VNiSi (F-43m) by optB88-vdW => net magnetic moment μ 0.31 Bohr magnetons per atom
MgZnO2 (P3m1), neutral oxygen monovacancy (site 8 of 8), 48-atom simulation cell, with respect to the elemental phases by SevenNet-l3i5+D3(BJ) (machine-learned potential) => defect formation energy 4.05 eV
Ru4GeSi3 (R3), aluminum atom occupying a germanium lattice site, 1 out of 4 by r2SCAN meta-GGA => length of lattice vector a 6.673 Å, length of lattice vector c 8.298 Å, mean distance between the dopant and its 13 nearest neighbours 2.722 Å, volume change per atom -0.302 %
Co(110) surface (Fm-3m), film 7.3 angstroms in thickness by DFT (PBEsol) => electronic DOS in a window of about ±0.2 eV centered on the Fermi energy 1.076 states/eV per atom, spin polarization near EF -73.39 %, max. atomic spin moment ms 1.814 Bohr magnetons
Nb2SSe3 (P3m1), neutral Nb vacancy (next to 6 Se), 24-atom cell by r2SCAN+rVV10 => electronic DOS in a window of about ±0.4 eV centered on the Fermi energy 0.537 states/eV per atom
Cd2SSe (P-4m2), neutral Se-on-Cd antisite, 32-atom cell by DFT-LDA => calculated largest spacing between adjacent energy levels near the Fermi level 0.435 eV, calculated E_gap (HOMO-LUMO) 0.435 eV
ZrBe5 (R32) by DFT (PBE) => calculated VBM–CBM gap 0.00 eV
Li2ZnCl4 (I41/amd), selenium atom occupying a chlorine lattice site, 1 out of 16 by DFT (PBEsol) (remark: doubtful) => net spin magnetization integrated over the cell 1 Bohr magnetons, max. atomic spin moment ms 0.348 Bohr magnetons
Cu(111) surface, film 4.1 angstroms in thickness by DFT (PBE) (remark: doubtful: it includes the strain energy of another functional's geometry) => E_surf 1.27 J/m^2; vs observed: Cu (Fm-3m): mean surface energy 1.65 J/m² (solid-vapor)
InGaSe2 (P63mc), Br substituting for Se (next to 3 Ga), under -1.5% of biaxial strain in the (0001) plane, 6.25% Br by DFT-LDA (remark: doubtful) => net spin magnetization integrated over the cell 0.000 Bohr magnetons, max. atomic spin moment ms 0.000 Bohr magnetons
In3Ga2AlAs6 (P3m1), tin atom occupying an arsenic lattice site (site 6 of 6), 1 out of 18 by optB88-vdW (remark: doubtful: it includes the strain energy of another functional's geometry) => substitution energy E_sub 1.61 eV
MnP-type NiSi(001) surface (Pnma), film 11.2 angstroms in thickness by WC => work function Φ 4.32 eV; vs observed: NiSi (Pnma): work function 4.82 eV
TaNbW2S8, free-standing 2D crystal by DFT (PBE) => work function Φ 5.86 eV
Mo2ReS6 (Cm) by PBE+D3(BJ) => mean bond length at the Mo site for 6-fold coordination 2.406 Å
YSc2In3N6 (C2/m), (100) surface, 7.0 Å film by DFT (PBEsol) => electron affinity 3.09 eV
CoAuCu2Sn4 (P3m1), indium atom occupying a tin lattice site (next to 3 Co and 3 Cu), 25% In substitution by DFT (PBE) => electronic DOS in a window of about ±0.4 eV centered on the Fermi energy 0.564 states/eV per atom
Zn3O2S (Imm2) by MACE-MPA-0 (machine-learned potential) => mean atomic volume 14.4 Å3/atom
Ge3Si3N8 (P-6), neutral silicon-on-germanium antisite defect, 28 atoms/cell by rSCAN => calculated largest spacing between adjacent energy levels near the Fermi level 3.433 eV, calculated E_gap (HOMO-LUMO) 3.433 eV
Pd4Se4Te3S (P1) by DFT (PBEsol) => mean atomic volume 20.7 Å3/atom
MnCo3(110) surface (Pmmm), film 8.1 angstroms in thickness by DFT (PBEsol) => net magnetic moment μ 1.95 Bohr magnetons per atom
Bi4TeSe5 (R3m) by PBE+D3(BJ) => polycrystalline shear modulus in the Voigt-Reuss-Hill approximation 24.29 GPa, VRH Young's modulus 60.69 GPa, νH 0.250
AgTa2Sb3 (P-4m2), neutral antimony monovacancy (8-fold site), 24-atom simulation cell, with respect to the elemental phases by DFT (PBEsol) => defect formation energy 2.99 eV
Cu2Ni3Sn2 (C2/m) by DFT (PBE) => formation enthalpy 0.07 eV/atom
Sr2HfZrN4 (C2/m) by DFT (PBEsol) => min. optical phonon freq. at Γ (imag. as negative) 80.27 1/cm